Zr<sub>4</sub>CoSi<sub>4</sub> [C2/m, No. 12]
functional: r²SCAN
mean distance from the Co site to its 4 nearest neighbours: 2.286 Å

CoTa2Ge2 [C2/m]
functional: r²SCAN
mean distance from the Co site to its 4 nearest neighbours: 2.289 Å

CoSnBiSb [Pm, No. 6]
functional: PBEsol
mean distance from the Co site to its 4 nearest neighbours: 2.496 Å